Computed values

DD-r2SCAN gives a nitrogen–vacancy defect pair (N(Si)–V(Si)) in diamond cubic silicon in Fd-3m (lowest-energy configuration for each charge state) (remark: the spin is unsure) a lowest principal value of the elastic dipole (positive if it expands the crystal) (charge -1, Fermi level at the valence band top) of -42.9 eV, a middle principal value of the elastic dipole (positive if it expands the crystal) (charge -1, Fermi level at the valence band top) of -23.7 eV and a highest principal value of the elastic dipole (positive if it expands the crystal) (charge -1, Fermi level at the valence band top) of -7.6 eV.
ωB97X-D3(BJ) predicts that gaseous Mg(OAc)2⁺ (doublet, rearranged, cation of: bis(acetato)magnesium) has a shortest Mg-O distance of 1.912 Å.
r2SCAN+rVV10//rev-vdW-DF2 gives Ir(111) with adsorbed cyclo-C(CH2CH3)CH2CH2CHCH (remark: the same calculation in rev-vdW-DF2 missed its lab check) a formation energy (against CH4(g) and H2(g)) of 4.98 eV.
HSE06+D3(BJ) predicts that a near-interfacial H_i defect in the a-HfO2/single-layer MoS2 heterostructure (4.3 Å into the amorphous HfO2 from interface 1, bonded to 1 Hf + 1 O at charge +1, bonded to 2 Hf at charge -1, Fermi level at the VBM of monolayer MoS2, against H2 molecules) (remark: one site in one model; not checked against measurements) has a formation energy (charge +1) of -2.25 eV and a formation energy (charge 0) of 2.56 eV.
r2SCAN predicts that an O atom (bonded to 1 In, 1 Ga and 1 Zn at 1.87 to 2.07 Å) in low-density non-crystalline InGaZnO4 (mass density 4.75 g/cm³) (defect-free quenched configuration #2) (remark: such values missed their lab check; a learned potential made the glass) has a quadrupole coupling C_Q of ¹⁷O of 5.46 MHz and a field-gradient asymmetry η of 0.78.
CCSD(T)//ωB97X-D3(BJ) predicts that the gas-phase electron-impact dissociative ionization PtCl(CO)2 + e⁻ → Cl⁺ + Pt(CO)2 + 2e⁻ (remark: not checked against measurements) has a thermochemical threshold energy at 0 K of 14.85 eV.
LAK gives SrIr2B2 in Fddd (relaxed using the r2SCAN functional, a the shortest axis and c the longest) a mean Fermi velocity of 4.86 ×10⁵ m/s.
transition-state theory on HSE06-D3(BJ)//r2SCAN+rVV10 gives the reaction O-H* + MoO2Cl2 → O-MoO2Cl* + HCl at a full inhibitor layer of butanethiol (bound by BuSH + OH* → C4H9S* + H2O; 4.1 per nm²), less one molecule per cell, on amorphous WO3 with 4.1 OH/nm² (model of the native oxide on W) (1.46 nm² slab cell, gas phase at 10 Pa) (remark: not checked against measurements; one patch of a glass that a learned potential made; with estimated vibrations) a log10 of the rate constant of the reaction from the adsorbed state in s⁻¹ (400 °C) of 4.1.